Formula	Symmetry	Case	Functional	Remark	Result
4H-SiC (P63mc) with Al on 2.78% of the C sites (1.3×10²¹ cm⁻³)	-	periodic array of neutral dopants, site beside 4 Si (quasi-cubic), at the undoped r2SCAN lattice, site symmetry 3m, no spin-orbit coupling	HSE06 on r2SCAN geometries	not checked against measurements; another form is close in energy, and other methods may prefer it	calculated mean energy of the second-lowest minority-spin impurity band in the gap (above the valence band edge) 1.53 eV; calculated bottom of the second-lowest minority-spin impurity band in the gap (above the valence band edge) 1.25 eV; calculated top of the second-lowest minority-spin impurity band in the gap (above the valence band edge) 2.35 eV; filling of the second-lowest minority-spin impurity band in the gap 75 %; share on Al of the second-lowest minority-spin impurity band in the gap 21 %; percentage of the second-lowest-energy minority-spin dopant-induced gap band residing on atoms next to aluminum 31 %
OH-terminated α-cristobalite SiO2(101) (single silanols, 4.9 OH/nm²)	-	aniline adsorbed, 1.63 nm² slab cell, gas phase at 10 Pa	transition-state theory on rev-vdW-DF2//r2SCAN+rVV10	not checked against measurements	log10 of the equilibrium fractional coverage by the intact molecule at 250 °C, ignoring reactions -6.6
HF + In(OH)2(OInF(OH)(H2O))(H2O) → InF2(OH)(H2O) + In(OH)3(H2O) in aqueous solution	-	1 M undissociated species in pure water, implicit solvent only	PBE0-D3(BJ)/SMD//B3LYP-D4	checked against only a few measurements; the continuum hydrates HF too weakly	ΔG_rxn at 25 °C 4.0 kJ mol⁻¹
gaseous BHF2	-	name: difluoroborane	ωB97X-D3(BJ)	-	Hirshfeld charge on B 0.34 e; Hirshfeld charge on H -0.04 e; per-atom F Hirshfeld charge -0.15 e
1,2,4-triazole adsorbed on TiN(111), with a full layer of O in the places of the next N	-	coverage 1.08 per nm², intact	r2SCAN+rVV10	an idealized termination; a bond of the surface opens	shortest bond length between an N atom of the adsorbate and an Ti atom of the surface 2.11 Å; largest change in C-N bond length on adsorption -0.016 Å; largest change in C-H bond length on adsorption 0.007 Å; largest-magnitude change in N-N bond length on adsorption (signed) 0.004 Å
initially bare Mo(110), after adsorbing 4.8 N per nm²	-	removal of one surface atom as Mo(g), 0.84 nm² cell	r2SCAN+rVV10	not checked against measurements; an upper bound	removal energy at the easiest site found, with any ligands taken from the surface 6.58 eV
hafnium oxide (HfO2)	Pca21	vanadium in an interstitial position, in the lowest-energy configuration along its migration path	r²SCAN	depends on the cell's size; not checked against measurements	V_rel (q = +2, EF = VBM) 18.4 Å³; Ω_rel for q = +2 with EF at the conduction-band minimum 22.0 Å³
Sc(acac)2 adsorbed on Al/Sc-terminated Al3Sc(111)	-	acac: acetylacetonate	rev-vdW-DF2	-	net Bader charge of the adsorbate -2.46 e; ΔΦ upon adsorption (1 adsorbate per 2.03 nm²) -0.50 eV; highest harmonic vibrational frequency of the adsorbate 3058 cm^-1
reaction of HF with Sc(OH)2(H2O)–NHSc(OH)2(H2O) (model compound for ScN) that cleaves the Sc–N linkage in aqueous solution	-	1 M etchant, 3 more waters treated explicitly, bond from the metal to the incoming group forms first	LC-ωPBE-D3(BJ)/SMD//B3LYP-D4	this method missed its lab check; the metal has fewer neighbors than in many solids, so may react far more easily than its film; the metal may hold too few waters; ωB97M-V's barriers on metals are below measured ones; forms with a further bridge, which can be much lower, were left out	largest free energy barrier at 25 °C measured from the reactants or any preceding minimum 62.3 kJ mol⁻¹; log10 of the pseudo-first-order Eyring rate constant per bond in s⁻¹ at 25 °C and 1 mol/L etchant 1.9
non-crystalline Si3N4 with 4.3 surface NH2 and 4.3 surface NH per square nanometer	-	tetrakis(dimethylamido)hafnium adsorbed on a full inhibitor layer of hexafluoroacetylacetone (enol) (bound by Hhfac + NH2* → C5HO2F6* + NH3; 1.7 per nm²), less one molecule per cell,, 1.16 nm² supercell	r2SCAN+rVV10	not checked against measurements; one patch of a glass that a learned potential made; the slab has a lower form	molecular E_ads, negative for exothermic adsorption -1.04 eV
amorphous In-Ga-Zn-O (In:Ga:Zn = 4:2:3)	-	O atom (bonded to 3 In and 1 Zn at 1.96 to 2.41 Å), pristine, quenched model 6	r²SCAN	such values missed their lab check; a learned potential made the glass	¹⁷O quadrupolar coupling constant C_Q 2.62 MHz; asymmetry parameter of the nuclear quadrupole interaction 0.36
2H-MoS2 (space group P63/mmc) with Nb replacing 4.17% of the Mo atoms (7.7×10²⁰ cm⁻³)	-	layered bulk, neutral dopants in a periodic supercell, undoped r2SCAN+rVV10 lattice parameters, without SOC	TASK on r2SCAN+rVV10 geometries	the same calculation in HSE06 missed its lab check	hole optical mass from rigid-band filling of the pure host to the same carrier concentration 0.821 m₀; unscreened plasma frequency ħω_p (rigid-band model of the undoped host, same hole density) 1.14 eV